First-principles data

1. monoclinic zirconia, substitutional tungsten impurity at the zirconium site, most favourable atomic arrangement for each defect charge: hybrid DFT (HSE06) (remark: not checked against measurements) double donor level (+2/+1) above E_v 2.96 eV, pressure coefficient of the energy separation from the VBM up to the (+2/+1) level -1 meV/GPa, pressure coefficient of the energy separation from the (+2/+1) level up to the CBM -3 meV/GPa
2. aluminum nitride, substitutional calcium impurity at the aluminum site, total spin moment of 2 μB in the +1 charge state and 1 μB in the 0 charge state: DD-r²SCAN donor level (+1/0) above E_v 1.00 eV, donor level (+1/0) below E_c 5.65 eV
3. hafnon (hafnium silicate), substitutional tin impurity at the silicon site: r²SCAN with HSE06 band edges (remark: the host's gap may be too narrow) transition level (0/−2) above E_v 5.36 eV, transition level (0/−2) below E_c 1.88 eV
4. adjacent Mo and Se vacancies in a freestanding 2H-MoSe₂ monolayer: r²SCAN+rVV10 (remark: such values missed their lab check) donor level (+1/0) above E_v 0.04 eV, donor level (+1/0) below E_c 1.53 eV, ε(+1/0) vs. vacuum -5.54 eV, acceptor level (0/−1) above E_v 0.84 eV, acceptor level (0/−1) below E_c 0.73 eV, ε(0/-1) vs. vacuum -4.74 eV